Li2MgZnAs2 (space group P-4m2) was studied in LC-ωPBE, where its computed band gap equals 5.72 eV.
La2GaAl2Ge (space group P-6m2) (+1% (0001) biaxial strain, out-of-plane dimension fixed) was studied in WC, where its computed band gap equals 0.00 eV.